Calculated properties

According to rev-vdW-DF2, the band of the symmetric C-H stretch of CH2 bonded to C and Ru (2 modes per cell) at the reacting site after the step Ru(dmbd)(CO)3 → Ru(dmbd)(CO)2* + CO* (dmbd = 2,3-dimethylbutadiene) on pristine W(110) slab (1.1 nm² cell) (remark: such values missed their lab check in r2SCAN+rVV10; the product may have lower forms) has an intensity-weighted band centre (harmonic) of 3035 cm-1.

At the r²SCAN ΔSCF on r²SCAN+rVV10 geometries level, an N atom (in a molecule with no bond to the surface; bonded to 3 C; one of 2 alike) of intact adsorbed 1,3-dimethylimidazol-2-ylidene on Si(100)-(2×1), with one OH and one H on each dimer, and every OH on the same side of the row (coverage 0.85 per nm²) (remark: not checked against measurements; the surface is metastable, as it has a lower form; at best metastable, as a reacted form is lower; less sure, as electrons probably drifted into a level that the hole pulls down) shows a N 1s core-level binding-energy shift relative to N with 3 C neighbours in gaseous 1,3-dimethylimidazol-2-ylidene of 0.23 eV and a final-state (screening) part of the N 1s shift (relative to N bonded to 3 C in gaseous IMe) of -1.28 eV.

According to rev-vdW-DF2 on r²SCAN+rVV10 geometries, the reaction Zn-O + NH3 → Zn-NH2 + H-O of one molecule with one Zn-O bond in amorphous InGaZnO4 (at one 1.97 Å bond picked for a low transition state, with the attacked Zn bonded to 5 O, and the leaving O to 2 Zn, 1 Ga and 1 In at angles of 91°, 104° and 148° to the bond) (remark: the same calculation in r2SCAN+rVV10 missed its lab check on reaction energies; a learned potential made the glass; other bonds change too; the search is unsure in glasses with a metal; the attacked bond doesn't fully break; includes a lasting rearrangement of the glass) has a reaction energy relative to the gas-phase molecule and the pristine glass (negative = exothermic) of -0.06 eV.

According to HSE06+D3(BJ), an S vacancy near the interface of amorphous SiO2 on monolayer MoS2 (1.5 Å into the monolayer MoS2 from interface 2, at a site bonded to 3 Mo, Fermi level at the VBM of monolayer MoS2, against orthorhombic S8) (remark: one site in one model; includes a wider rearrangement of the stack; not converged with the cell's size; the defect moves or rebonds away from this site; not checked against measurements) has a formation energy (q = 0) of 3.38 eV.

At the LC-ωPBE-D3(BJ)/SMD//B3LYP-D4 level, the aqueous cleavage of the Si-N bond of Si(NH2)(OH)2-NHSiH3 (a cluster model of silicon nitride) by water (helped by NH3) (3 further explicit waters, etchant at 1 mol/L, an alternative to the lowest path found, associative path) (remark: this method missed its lab check; ωB97M-V's Si-N barriers are far below those from measured etch rates) shows a ΔG‡(25 °C, largest rise from reactants or any earlier minimum) of 49.0 kJ mol⁻¹.

At the PBEsol + Landauer transport level, Mn substituting for Al at the Σ3 (112)[1-10] symmetric tilt grain boundary in L12 Al3Sc (0.61 solute atoms per nm²) (remark: the same calculation in r2SCAN missed its lab check on pure metals' clean boundaries; what a magnetic solute adds depends strongly on the functional; may not be converged) shows a spin-resolved specific resistance (spin up) of 3.69 fΩ m² and a RA of the spin-down channel alone of 3.56 fΩ m².

At the LAK on r²SCAN geometries level, an O atom (of a hydroxyl; neighbours Zn at 1.96 Å (which has 4 O), Zn at 1.99 Å (4 O), In at 2.18 Å (4 O); H at 1.008 Å; 1.01 Å from the defect) at interstitial H (charge +1; as a hydroxyl; nearest metals Zn at 2.4 Å, Zn at 2.4 Å, In at 2.6 Å, Ga at 2.7 Å and In at 2.9 Å) in amorphous oxide with a metal composition of In:Ga:Zn = 5:1:6 (remark: such values missed their lab check; a learned potential made the glass) shows an oxygen-17 quadrupolar coupling C_Q of -3.91 MHz and an asymmetry parameter η of the electric field gradient tensor of 0.55.

According to HSE06 on r²SCAN geometries, an O atom (bonded to 3 In and 1 Ga at 1.86 to 2.36 Å) in amorphous oxide with a metal composition of In:Ga:Zn = 10:1:1 (defect-free, quenched sample 5) (remark: such values missed their lab check; a learned potential made the glass) has an oxygen-17 quadrupolar coupling C_Q of 2.54 MHz.

At the r²SCAN+rVV10 on rev-vdW-DF2 geometries level, an ordered monolayer of the phosphonic acid C2H7O3P (R-PO(OH)2 → RPO3H* + ½ H2, R = ethyl) on pristine (110) facet of Ta (remark: this kind of calculation missed its lab check) shows a grafting density giving the lowest per-molecule energy (of 3.72, 4.35 and 5.21) of 3.72 molecules/nm².

At the r²SCAN+rVV10 level, Pb adatom on a free-standing 1H-WS2 monolayer with a nearest-neighbour S divacancy in the top layer (where it lands from above, in a periodic sheet of 79 atoms) shows an energy of the highest occupied state referenced to the atom-side vacuum level of -5.18 eV and a lowest unoccupied level relative to vacuum on the atom side of -4.70 eV.

At the PBEsol level, the band of the bend of SeH bonded to Hf (mixed with the torsion of OH bonded to Si; one mode per cell) at the reacting site after the step O-HfCl3* + H2Se → O-HfCl2(SeH)* + HCl (earlier: HfCl4 binds at O-H and loses Cl as HCl) on α-cristobalite SiO2(101) with a single-silanol density of 4.9 nm⁻² (1.6 nm² cell) (remark: not checked against measurements; the product may have lower forms; less sure, as it couples to atoms that were held) shows a per-cell infrared absorption intensity for light polarized normal to the surface of 0.2 km/mol.

At the optB88-vdW//rev-vdW-DF2 level, the reaction AlI3* → AlI2* + I* on Al-terminated θ-CuAl2(001) precovered with 2.2 acac per nm² (1.83 nm² cell, acac: acetylacetonate) (remark: the same calculation in rev-vdW-DF2 missed its lab check on clean surfaces' barriers; the layer has a lower arrangement that the search missed; the surface itself rearranges; the layer rearranges into a higher form than its reference, and a lower one may exist; the clean surface's cell may differ in width; the clean surface's value is doubtful) shows a difference in gas-referenced transition-state energy between the covered and clean surfaces (covered − clean) of 0.81 eV.

At the DD-PBE0 level, Cl occupying the oxygen site in amorphous 1:1:2 In-Ga-Zn oxide (at an O site originally bonded to Ga at 1.88 Å, Zn at 2.02 Å, Zn at 2.07 Å, Zn at 2.08 Å) (remark: a learned potential made the glass; not checked against measurements; one site in one model; one of its charges may have a lower form; may include the glass's own relaxation) shows a transition level ε(-1/+1) measured down from the CBM of -0.97 eV.

At the rev-vdW-DF2 level, the elementary step IrCl(CO)3* → IrCl(CO)2* + CO* on the Al/Ir termination of IrAl(110) in the presence of 15.6 preadsorbed Ir atoms/nm² (1.02 nm² cell) (remark: the barrier may be far too high, as the path may not begin at the reactant's lowest pose) shows an Ir–C distance in the transition state, breaking bond of 2.50 angstrom, a magnitude of the imaginary frequency at the transition state in the rigid-slab approximation of 115 cm-1, a net Bader charge of the adsorbate at the transition state of -0.37 e and a ZPE(TS) − ZPE(reactant state) of -0.02 eV.

According to LAK on r²SCAN geometries, an In atom (bonded to 6 O; 3.37 Å from the defect) at an O vacancy (charge +2; the missing O was bonded to 2 In and 1 Ga; nearest metals Ga at 2.0 Å, In at 2.0 Å, In at 2.5 Å, In at 3.4 Å and In at 3.4 Å) in indium gallium oxide (amorphous, 2 In per 1 Ga) (remark: such values missed their lab check, which had only other elements; a learned potential made the glass) has a ¹¹⁵In NMR quadrupolar coupling parameter C_Q of 107 MHz.

At the HSE06-D3(BJ)//r²SCAN+rVV10 level, the etch step (*Ge)3GeBr + H2O(g) + H2O(g) → (*Ge)3Ge(OH) + HBr(g) + H2O(g) (H2O replacing Br, with a second H2O as the proton's relay) on Ge(111), with one Br on each top Ge atom (1.25 nm² cell) (remark: not checked against measurements) shows a total adsorption energy of both molecules before reaction, negative if bound of -0.48 eV, a ΔE (separated reactants → separated products) of 0.86 eV, a ΔE from separated reactants to adsorbed products, prior to desorption of 0.06 eV and a desorption energy (E_des) of both product molecules of 0.80 eV.